KTlTe2 (space group I4/mcm), In substituting for Tl, 1 in 8 / BEEF-vdW / energy of substitution: -0.8 eV
ordered Hf0.375Ti0.625Si (space group Pm), neutral antisite titanium on the hafnium sublattice (site 1 of 3), 32-atom cell, from the pure elements / BEEF-vdW (remark: doubtful: it includes the strain energy of another functional's geometry) / formation energy: 0.1 eV
Cr3Ge2Hf (space group P63/mmc), neutral carbon at an interstitial site, 36-atom cell, from the pure elements / PET-OMat-S (machine-learned potential) / formation energy: 0.2 eV
AgCo2Cu(11-20) (space group R-3m), 7.7 Å film / DFT-HSE06 / calculated band gap: 0.0 eV